triclinic BiSb3Se8 in P1 | r2SCANh | calculated Eg 1.3 eV
orthorhombic CSiV3 in Cmcm | HSE06 | calculated Eg 0.0 eV
triclinic Bi2Br7Rb in P-1, (110) surface, thickness t = 12.7 Å | HISS | calculated Eg 3.5 eV
monoclinic BGaIn4P6 in Cm | HSE06 | calculated Eg 1.1 eV
IrSbP in P21/c, (001) surface, 5.8 Å film | HSE06 | calculated Eg 0.0 eV
chromic chloride, sheet | LDA | calculated Eg 1.4 eV
rhombohedral AgRh2Sn4 in R-3m, (10-11) surface, thickness t = 3.6 Å | HSE06 | calculated Eg 0.0 eV
Cd3Al2GaBi3Te3 in Cm | HISS | calculated Eg 0.5 eV
monoclinic As4Cd2GeSn in C2 | optB86b-vdW | calculated Eg 0.0 eV
hexagonal AsFrZn in P-6m2 | HSE06 | calculated Eg 0.6 eV
tetragonal AuHfNZr2 in P4/mmm | HSE06 | calculated Eg 0.0 eV
monoclinic As5Ga6Sb in Cm | PBE0 | calculated Eg 1.4 eV